First-principles data

formula, system, method, remark, result
the reaction CHCHCHCHCHCH* → CHCHCHCCHCH* + H* on Rh(100), -, harmonic transition-state theory on RPBE//rev-vdW-DF2, -, "log10(kf/s⁻¹) at 200 °C 7.7; log10(kf/s⁻¹) at 300 °C 8.7; log10(kf/s⁻¹) at 400 °C 9.4; log10(k_rev/s⁻¹) at 300 °C, per site at unit coverages 7.5"
the reaction IrCp(CO)2* → IrCp(CO)* + CO* on Ir(211) precovered with 7.7 O per nm², 1.82 nm² cell, harmonic transition-state theory on rev-vdW-DF2, "this method missed its lab check on clean surfaces' barriers; an adsorbed state may be short-lived; may be too fast, as any rise to the separated fragments isn't counted", log10(kf/s⁻¹) at 200 °C 11.8; log10(kf/s⁻¹) at 300 °C 11.8; log10(kf/s⁻¹) at 400 °C 11.8
breakdown of Ru(CO)4 already adsorbed on ruthenium (0001) into Ru(CO)3* and CO*, -, harmonic transition-state theory on r2SCAN+rVV10//rev-vdW-DF2, the same calculation in rev-vdW-DF2 missed its lab check on barriers; a ligand is bound by another atom than usual; it probably has a faster way to split; an earlier saddle may be higher, "log10(kf/s⁻¹) at 200 °C 9.8; log10(kf/s⁻¹) at 300 °C 10.5; log10(kf/s⁻¹) at 400 °C 11.0; log10(k_rev/s⁻¹) at 300 °C, per site at unit coverages 5.8"
the reaction Mo(CH2CHCH2)Cp(CO)2* → Mo(CH2CHCH)Cp(CO)2* + H* on Mo(110) precovered with 11.4 O per nm², 1.75 nm² cell, harmonic transition-state theory on rev-vdW-DF2, "this method missed its lab check on clean surfaces' barriers; the layer rearranges into a higher form than its reference, and a lower one may exist; the layer has a lower arrangement that the search missed; may be too fast, as any rise to the separated fragments isn't counted", log10(kf/s⁻¹) at 200 °C 9.2; log10(kf/s⁻¹) at 300 °C 9.8; log10(kf/s⁻¹) at 400 °C 10.3